Simulation summary

formula; space group; system; method; remark; result
gas-phase ion-pair formation e⁻ + SnCp(OH) → Sn(OH)⁺ + Cp⁻ + e⁻; -; -; B2GP-PLYP-D3(BJ)//ωB97X-D3(BJ); not checked against measurements; thermochemical reaction threshold ΔE(0 K) 7.64 eV
(101) surface of α-cristobalite SiO2 with a single-silanol density of 4.9 nm⁻²; -; "Hf atom (in C9H23HfN3; bonded to 3 N, and to 2 O of the surface) of the adsorbed product of the step O-Hf(NEtMe)3* + H → O-Hf(NEtMe)2(NMeCHMe)* + H2 (earlier: Hf(NEtMe)4 binds at O-H and loses NEtMe as HNEtMe), coverage 0.61 per nm²"; PBEsol ΔSCF on r2SCAN+rVV10 geometries; "not checked against measurements; the product may have lower forms; less sure for a transition metal in a compound"; Hf 4f7/2 binding energy minus that of Hf coordinated to 4 N in gas-phase TEMAHf 0.48 eV
free-standing (-111) slab of monoclinic (P21/c) HfO2 with 5 cation layers; -; bare; r2SCAN+rVV10; not checked against measurements; "mean effective coordination number CN_eff for cation plane 1 from the top surface and its counterpart from the bottom surface 5.8; mean effective coordination number CN_eff for cation plane 2 from the top surface and its counterpart from the bottom surface 6.8; mean effective coordination number CN_eff for cation plane 3 from the top surface and its counterpart from the bottom surface 6.7"
gas-phase ion-pair formation e⁻ + ZrCl3(NHMe) → ZrCl2(NHMe)⁺ + Cl⁻ + e⁻; -; -; B2GP-PLYP-D3(BJ)//ωB97X-D3(BJ); not checked against measurements; thermochemical reaction threshold ΔE(0 K) 8.42 eV
amorphous InGaZnO4 of low density (4.75 g/cm³); -; "O atom (of a hydroxyl; neighbours Zn at 2.02 Å (which has 4 O), Zn at 2.12 Å (4 O), In at 2.15 Å (5 O); H at 0.978 Å; 0.98 Å from the defect) at interstitial H (charge +1; as a hydroxyl; nearest metals Zn at 2.3 Å, Zn at 2.4 Å, In at 2.6 Å, Zn at 2.7 Å and Ga at 2.9 Å)"; r2SCAN; "such values missed their lab check; a learned potential made the glass"; "NQCC C_Q for ¹⁷O -5.67 MHz; quadrupolar asymmetry 0.68"
GaCl(NH2)2 → GaCl(NH2) + NH2 (gas phase); -; -; CCSD(T)//ωB97X-D3(BJ); not checked against measurements; D_0 3.84 eV
ferroelectric o-phase (Pca21) Hf0.5Zr0.5O2 (001) layer between two grounded Mo (111) contacts; -; 8 cation planes thick, ordered alloy, bcc Mo strained to fit the film, abrupt single-domain model, polarization counted from cubic fluorite; LDA on r2SCAN+rVV10 geometries; "the same calculation in HSE06 missed its lab check; the electrode is strained by up to 6.3%; an electrode reconstructed"; "electron Schottky barrier height with polarization pointing away from the interface 1.13 eV; n-type SBH (polarization into the interface) 1.84 eV; E_F − E_V at the interface that the polarisation points away from 2.87 eV; hole barrier height for polarization directed toward the interface 2.16 eV"
Σ5 (310)[001] STGB in fcc Rh; -; -; PBEsol; not checked against measurements; work of separation, W_sep 4.44 J/m2
SiHSiH adsorbed on the Ru(10-11) surface; -; -; rev-vdW-DF2; an adsorbate has partly split; "net QTAIM charge on the adsorbate 0.76 e; adsorbate-induced work function change, one adsorbate per 0.93 nm² -0.06 eV; wavenumber of the stiffest harmonic adsorbate mode 2098 cm^-1"
MgO (magnesium oxide); Fm-3m; primary O recoil, bonded to 6 Mg, 184-atom cell at 0 K, kicked along [-0.24 -0.73 1], 37° from pointing at a bonded neighbour, on a line that passes 0.7 Å from the O atom 2.9 Å ahead, one trajectory after a recoil of 24.8 eV; r2SCAN molecular dynamics; an atom ends near the limit at which its site counts as vacant; "number of magnesium vacancies remaining 0.00; number of oxygen vacancies remaining 1"
rammelsbergite (NiAs2); -; r2SCAN structure, axes c < a < b; PBEsol; -; specific Sharvin conductance, (111) plane 0.537 ×10¹⁵ S/m²
Li-Ag-Al compound LiAg2Al; Fm-3m; r2SCAN structure; PBEsol + Boltzmann transport with a constant mean free path; not checked against measurements; "orbital contribution to the transverse MR ratio (3-axis avg., B·λ = 100 T·nm) 0.53 %; orbital contribution to the transverse MR ratio (3-axis avg., B·λ = 1000 T·nm) 19 %; longitudinal orbital magnetoresistance Δρ/ρ at Bℓ = 100 T nm, averaged over three axes 0.21 %; longitudinal orbital magnetoresistance Δρ/ρ at Bℓ = 1000 T nm, averaged over three axes 8.1 %"
surface reaction EtCpH(ads) → EtCp(ads) + H(ads) on Mo(110); -; EtCpH: 1-ethylcyclopentadiene; harmonic transition-state theory on RPBE//rev-vdW-DF2; -; "log10(k_f/s⁻¹) at 200 °C 11.2; log10(k_f/s⁻¹) at 300 °C 11.6; log10(k_f/s⁻¹) at 400 °C 11.8; lg(k_rev/s⁻¹) at 300 °C, site-normalised, unit coverages 2.8; log10 of the reactive sticking coefficient at 300 °C -0.4"
clean (010) face of orthorhombic NiSi (Pnma, shortest axis b); -; "surface Ni atom (bonded to 4 Si, and to O of the adsorbate; 0.1 Å above the adsorbate-free surface's top heavy atom) beside intact adsorbed EtCOOH, coverage 0.89 per nm²"; r2SCAN ΔSCF on r2SCAN+rVV10 geometries; "its lab check passed, but had no case like this; the thin slab distorts; the surface is metastable, as it has a lower form; its calibration, in a metal, may not carry over; at best metastable, as a reacted form is lower; a bond of the surface opens"; binding energy of the Ni 2p3/2 photoemission line (zero at the Fermi level, calibrated using one measured line) 852.83 eV
Co; Fm-3m; N–vacancy complex, ferromagnetic, N next to 5 Co, including the vacancy's formation, N taken from NH3 with release of H2; r2SCAN on rescaled RPBE geometries; "not checked against measurements; this functional tends to overestimate metals' moments"; "heat of solution without zero-point correction 3.22 eV; energy of solution E_sol corrected for zero-point vibrations using RPBE frequencies 2.80 eV"
V_O–H complex near the a-HfO2/a-InGaZn4O7 interface; -; 0.1 Å into the amorphous InGaZn4O7 from interface 2; HISS; "one site in one model; a lower structure may be missing; the passivant doesn't stay bonded at the defect; includes a wider rearrangement of the stack; its depth differs with its charge; not checked against measurements"; "E_bind of H (isolated-atom reference, positive = stable against loss of the atom), E_F at the amorphous InGaZn4O7 VBM 6.18 eV; E_bind of H (isolated-atom reference, positive = stable against loss of the atom), E_F at mid-gap of amorphous InGaZn4O7 4.48 eV; binding energy of H relative to a free H atom (positive if bound), Fermi level at the CBM of amorphous InGaZn4O7 2.79 eV"
CH3CHCH3* → CH3CCH3* + H* on W(110); -; -; harmonic transition-state theory on RPBE//rev-vdW-DF2; -; "log10(k_f/s⁻¹) at 200 °C 8.3; log10(k_f/s⁻¹) at 300 °C 9.1; log10(k_f/s⁻¹) at 400 °C 9.7; lg(k_rev/s⁻¹) at 300 °C, site-normalised, unit coverages 5.8"
amorphous Al2O3 film between (0001)-oriented ruthenium electrodes; -; "O atom (bonded to 2 Al at 1.74 to 1.79 Å and 1 Ru at 2.11 Å; 2.1 Å into the amorphous Al2O3 from the electrode's outer plane) in a stack"; PBEsol ΔSCF on r2SCAN geometries; "atoms' shifts narrowly missed their lab check; one small model of the interface; the stack has a lower, rebuilt form; the oxide's binding energies are probably too high"; oxygen 1s photoelectron binding energy E_b below the Fermi level, calibrated to one experimental reference line 530.61 eV
tetragonal SrTiO3; I4/mcm; Y(Ti) defect, charge -1, atom: Ti with 6 O at 1.85 to 2.01 Å, 3.9 Å from the defect; r2SCAN; -; "ground-state Bader charge of Ti 2.29 e; defect-induced change in the Bader charge on titanium 0.00 e"
GaN(0001) with 0.75 ML NH2 and 0.25 ML NH3 together capping every top Ga atom; -; "surface N atom (bonded to 4 Ga; 2.6 Å below the surface's top heavy atom; one of 12 alike)"; r2SCAN ΔSCF on r2SCAN+rVV10 geometries; "its lab check passed, but had no case like this; the slab has an unscreened polarization field"; "N 1s binding energy (referenced to the vacuum level, calibrated to one measured line) 400.93 eV; screening component of the substrate-referenced nitrogen 1s binding-energy shift 0.11 eV"
P2/t-MoSi2(112) (Si-terminated); -; -; RPBE//rev-vdW-DF2; "the same calculation in rev-vdW-DF2 missed its lab check; the surface itself rearranges"; E_f (vs. PH3(g), H2(g)) -1.35 eV
aqueous conversion of [Cu(C3H3O4)(H2O)2] (distorted T-shaped, singlet, ligand bound by 1 carboxyl O, protonated at carboxyl O) to [Cu(C3H3O4)(H2O)3] (tetrahedral, singlet, ligand bound by 1 carboxyl O, protonated at carboxyl O); -; "balanced by liquid water; ligand, in any protonation state: malonate"; r2SCAN-D4/SMD//B3LYP-D4 with no outer waters; not checked against measurements; ΔG⦵ at 25 °C 9.6 kJ/mol
an O vacancy with added 2 F near the interface of amorphous HfO2 on amorphous InGa3Zn2O8; -; 5.8 Å into the amorphous HfO2 from interface 1; HISS; "one site in one model; shallow levels aren't counted"; stable charge state q for any E_F in the a-InGa3Zn2O8 gap 0.00 e
breakdown of CHCCCH2CHC already adsorbed on iridium (111) into CCHCH2CC* and CH*; -; -; harmonic transition-state theory on optB88-vdW//rev-vdW-DF2; the same calculation in rev-vdW-DF2 missed its lab check on barriers; "log10(k_f/s⁻¹) at 200 °C 0.5; log10(k_f/s⁻¹) at 300 °C 2.7; log10(k_f/s⁻¹) at 400 °C 4.3; lg(k_rev/s⁻¹) at 300 °C, site-normalised, unit coverages 1.0"
bixbyite In2O3; Ia-3; V(O)-V(In) complex, charge -1, on the In site with 6 O at 2.13 to 2.23 Å, atom: In with 5 O at 2.10 to 2.14 Å, 2.4 Å from the defect; r2SCAN ΔSCF; such values missed their lab check, which had only other elements; "In 3d core-level shift relative to the same site in the perfect crystal 0.36 eV; In 3d XPS chemical shift vs. the mean of all indium sites in the defect-free crystal 0.32 eV; initial-state component of the indium 3d XPS chemical shift, referenced to the same crystallographic site in the defect-free host 0.42 eV; final-state relaxation contribution to the In 3d BE shift from the perfect-lattice value at the same site -0.06 eV"
amorphous multicomponent oxide with In, Ga and Zn cations in a mole ratio of 3:1:2; -; 12 Ga atoms, defect-free, quenched sample 6; r2SCAN; "not checked against measurements; a learned potential made the glass"; "initial-state σ(ΔE_B) of Ga 1s across atoms 0.19 eV; lowest initial-state Ga 1s BE shift relative to the site average -0.29 eV; highest initial-state Ga 1s core-level shift (CLS) with respect to the atoms' mean binding energy 0.41 eV"
Pt (111), bare; -; "reaction [C2H4O]H* + HfCl4 → [C2H4O]HfCl3* + HCl at a full inhibitor layer of ethanol (bound by EtOH → C2H5O* + ½ H2; 4.2 per nm²), 1.67 nm² cell"; rev-vdW-DF2//r2SCAN+rVV10; "not checked against measurements; the reference layer relaxed to a lower form"; overall reaction energy, separated reactants to separated products -0.14 eV
cubic CaF2; -; Ni(i) defect; G0W0 from r2SCAN + r2SCAN relaxation energies; "a lower state may be missing; less sure for a partly filled d or f shell; a charge may not be stable; the host's gap may be too narrow; the guest may have taken a host atom's site; not converged with the cell's size; not checked against measurements"; "(0/-) CTL above the VBM 9.80 eV; (-/2-) CTL above the VBM 10.31 eV"
P21/c monoclinic phase of ZrO2 with Nd dopants at 6.25% of cation sites and charge-neutralizing O vacancies at 1.56% of sites; -; stress-free, one quasi-random Zr30Nd2O63 cell; PBEsol; not checked against measurements; "short lattice constant of the pseudocubic cell 5.152 Å; pseudocubic lattice parameter b_pc, with a_pc ≤ b_pc ≤ c_pc 5.243 Å; maximum pseudocubic lattice parameter 5.311 Å"
the third transition state in the aqueous cleavage of the Si-N bond of Si(NH2)3-N(SiH3)2 (a cluster model of silicon nitride) by H3PO4; -; "3 further explicit waters, etchant at 1 mol/L, associative path; at this point: 2 H transfers"; ωB97M-V/SMD//B3LYP-D4; -; "Si-N Wiberg bond order (bond to the leaving group) 0.74; IAO-derived charge of the silicon center 1.75 e; leaving-nitrogen IAO charge -1.33 e"
HfO2 (polar orthorhombic Pca2₁) doped with Dy on 6.25% of the cation sublattice and charge-balanced by vacancies on 1.56% of O sites; -; stress-free, one quasi-random Hf30Dy2O63 cell, uniform polarization reversal with the polar and spacer layers swapping roles; r2SCAN; "not checked against measurements; another path to the same state is lower"; ferroelectric switching barrier 68.7 meV per formula unit
elementary step C2H2* + O* → CHC* + OH* on Cu(111); -; -; r2SCAN+rVV10//rev-vdW-DF2; not checked against measurements; reaction energy at infinite separation of the adsorbed species 0.02 eV